Computed values

An O atom (neighbours Ga at 1.92 Å (which has 5 O), Ga at 1.98 Å (5 O), Zn at 2.04 Å (4 O), In at 2.29 Å (6 O)) in amorphous phase of In-Ga-Zn-O with 2:1:1 cation stoichiometry (quenched structure 8, no defects, broadening of 1 eV, energy axis shifted so the ZnO peak matches experiment) was studied in r²SCAN with a full core hole (remark: not checked against measurements; a learned potential made the glass), where its peak cross-section of the O K-edge absorption (1st of 4 peaks) equals 1.36 Mb, its peak cross-section of the O K-edge absorption (2nd of 4 peaks) equals 0.64 Mb, its peak cross-section of the O K-edge absorption (3rd of 4 peaks) equals 0.64 Mb and its peak cross-section of the O K-edge absorption (4th of 4 peaks) equals 0.57 Mb.

Ca substituting for Zr complexed with C substituting for O in baddeleyite (zirconia) (charge -2, on the O site with 3 Zr at 2.05 to 2.16 Å, atom: O with 2 Zr at 1.98 to 2.11 Å and 1 Ca at 2.22 Å, 2.2 Å from the defect) was studied in r²SCAN ΔSCF (remark: such values missed their lab check), where its core-level O 1s binding-energy shift (relative to the same site in the perfect crystal) equals -0.79 eV, its core-level O 1s binding-energy shift (relative to the mean over O's sites in the perfect crystal) equals -1.02 eV, its initial-state part of the O 1s shift (relative to the same site in the perfect crystal) equals -0.79 eV and its final-state (screening) part of the O 1s shift (relative to the same site in the perfect crystal) equals 0.00 eV.

Within DFT-r2SCAN, La substituting for Al complexed with Cl substituting for O in α-alumina (q = +1) (remark: such values missed their lab check, which had only other elements) is found to have an initial-state Al 2p binding-energy shift from the perfect crystal (one atom 2.5 Å from the defect's centre) of 0.43 eV, an initial-state Al 2p binding-energy shift from the perfect crystal (one atom 2.6 Å from the defect's centre) of 0.42 eV and an initial-state Al 2p binding-energy shift from the perfect crystal (one atom 3.1 Å from the defect's centre) of 0.49 eV.

Within r²SCAN+rVV10, the band of the O-H stretch of hydrogen-bonded OH bonded to three Hf (one mode per cell) at the reacting site after the step O-H* + O-MoO2Cl* → (O)2MoO2* + HCl (earlier: MoO2Cl2 binds at O-H and loses Cl as HCl) on hydroxyl-terminated monoclinic HfO2(-111) with 2.3 terminal and 2.3 bridged OH per nm² (in-plane cell area of 1.3 nm²) (remark: other bonds also changed, which the equation doesn't show; the product may have lower forms) is found to have a mean length of the stretching bonds of 0.973 Å, a Cartesian force constant between the bond's two atoms (along the bond) of 44.6 eV/Å² and a hydrogen-bond length from H to O of 2.03 Å.

Within rev-vdW-DF2, outward diffusion of O at the Si-terminated C49-TiSi2(021) surface (axes a < c < b, the most weakly bound atom of an adsorbed layer of 4.9 O atoms/nm² (4 per cell), with the others left on the surface, from its most stable site 2.37 to 4.73 Å deep to that up to 2.37 Å deep) (remark: not checked against measurements; the real surface would probably be partly covered by its own adatoms) is found to have an overall barrier (without zero-point energy) of 0.63 eV, a zero-point correction to the barrier of -0.03 eV and a rate prefactor (300 °C) of 8e+12 s⁻¹.

Ni–I bond scission of NiI* to Ni* + I* over the Al termination of NiAl(100) was studied in rev-vdW-DF2, where its Ni-I distance in the transition state (breaking bond) equals 4.00 Å, its magnitude of the transition state's imaginary frequency (rigid slab) equals 13 cm-1, its net Bader charge on the adsorbate in the transition state equals -2.35 e and its zero-point correction to the forward barrier equals -0.01 eV.

the reaction Al(N(CH3)2)(EtCp)* → Al(EtCp)* + N(CH3)2* on Al/Ru-terminated RuAl(110) was studied in harmonic transition-state theory on rev-vdW-DF2 (remark: this method missed its lab check on barriers), where its log10 of the backward rate constant in s⁻¹ (300 °C, per site at unit coverages) equals 8.1.

Within ωB97M-V/SMD//B3LYP-D4, Si-O scission by H3PO4(aq) in SiF3-OGa(OH)2(H2O) (Ga silicate cluster) (plus 3 explicit H2O, etchant conc. 1 M, proceeding associatively) (remark: this method missed its lab check; includes the metal's uptake of water; the metal may hold too few waters; forms with a further bridge, which can be much lower, were left out) is found to have an electronic energy of the third intermediate relative to the separated reactants (adduct) of -109.5 kJ/mol, an electronic energy of the fourth transition state relative to the separated reactants (2 H transfers) of -99.9 kJ/mol, an electronic energy of the fourth intermediate relative to the separated reactants (adduct) of -113.3 kJ/mol, an electronic energy of the fifth transition state relative to the separated reactants (Si-O breaks) of -68.0 kJ/mol and an electronic energy of the product complex relative to the separated reactants of -100.3 kJ/mol.

Within DFT-r2SCAN, hydrogen interstitial defect in a-In-Y-O, In/Y = 5/1 (q = -1, d(H–In) = 1.96, 2.02 Å, d(H–Y) = 2.28 Å, nearest H···O = 2.50 Å) (remark: a learned potential made the glass; this method's wavenumbers just missed their lab check) is found to have a highest harmonic wavenumber of H of 1265 cm-1 and a Bader charge of H of -0.53 e.

Within r²SCAN+rVV10, the reaction Zn(C2H5)2(g) → ZnC2H5* + C2H5* (dissociative adsorption; ZnC2H5 goes to the N atom and C2H5 to the Ga atom) at two bonded surface atoms (bare Ga and bare N) on pristine GaN(11-20) (in-plane supercell area of 1.14 nm²) (remark: charges from the smooth valence density) is found to have a total Bader charge of the atoms that came from the gas (with the products adsorbed) of 0.16 e.

Within HSE06 ΔSCF on r²SCAN geometries, Sb on Al's site in rhombohedral LaAlO3 [R-3c] (charge 0, atom: Sb with 6 O at 2.08 to 2.18 Å, part of the defect) (remark: such values missed their lab check, which had only other elements) is found to have a core-level Sb 3d binding-energy shift (relative to Sb on Al's site at charge +2) of -1.88 eV.

Within r²SCAN with a full core hole, an O atom (neighbours Ga at 1.77 Å (which has 4 O), Ga at 1.85 Å (3 O), Zn at 2.20 Å (5 O); 3.14 Å from the defect) at an O vacancy (charge 0; the missing O was bonded to 2 Ga and 2 Zn; nearest metals Ga at 1.6 Å, Ga at 1.8 Å, Zn at 2.5 Å, Zn at 2.6 Å and Zn at 2.8 Å) in amorphous Ga-Zn-O with Ga:Zn = 2:1 (remark: such values missed their lab check; a learned potential made the glass) is found to have a shift of the onset of the O K-edge absorption (relative to the same atom without the defect) of -0.79 eV and a shift of the centroid of the O K-edge absorption (relative to the same atom without the defect) of 0.18 eV.